Calculated properties

r2SCAN+rVV10 gives N,N-dimethylaniline adsorbed on clean W(110) (1.13 nm² cell) a change in surface dipole moment per simulation cell upon adsorption (positive when its positive end faces outward) of 0.90 e Å, a ΔWF upon adsorption of -1.45 eV, a zero-point energy (ZPE) contribution to the adsorption energy of -0.08 eV and an entropy change upon adsorption within the harmonic approximation, T = 250 °C, p = 1 bar of -238 J/(mol K). PBEsol on r2SCAN+rVV10 geometries predicts that an unsupported 5-cation-layer (111) slab cleaved from ferroelectric o-HfO2 (Pca21) (polar axis c, with 4 HF taken up on each face per 45 Å² cell) (remark: not checked against measurements; includes the effect of the field from its faces' net charge) has a surface excess energy per unit area relative to the parent crystal and gaseous HF at 0 K, averaged over both sides of -0.792 J m-2, an energy measured from the monoclinic (P21/c) bulk and a reservoir of free HF at 0 K of -162.0 meV per cation and an integral adsorption energy per HF, starting from the uncovered film (negative for exothermic uptake) of -1.552 eV. PBEsol ΔSCF on r2SCAN+rVV10 geometries gives a C atom (in C11H24HfN3, which has no bond to the surface; bonded to H, 2 C and Hf; one of 5 alike) of reacted HfCp(NMe2)3 (turned into C11H24HfN3 (with H from the slab, with no bond to the surface)) on Ru(0001), with a full layer of H in fcc hollows (coverage 0.99 per nm²) (remark: not checked against measurements; other products may be lower; the hole is probably overscreened in this small cell; a charge-transfer final state, so the main line may lie higher) a core-level C 1s binding-energy shift (relative to C bonded to H, 2 C and Hf in gaseous HfCp(NMe2)3, after adding the adsorbate-free surface's work function) of 0.77 eV. RPBE//r2SCAN+rVV10 gives the reaction Hacac → C5H7O2* + H* (by C-H scission; Hacac = acetylacetone (enol)) on disordered RuO2 layer on Ru(0001), with 3.8 OH per nm² (a model of ruthenium's native oxide) (1.57 nm² cell) (remark: not checked against measurements; its electronic state is in doubt; one patch of a glass that a learned potential made) a reaction energy before product desorption, relative to the separated reactants of 1.05 eV.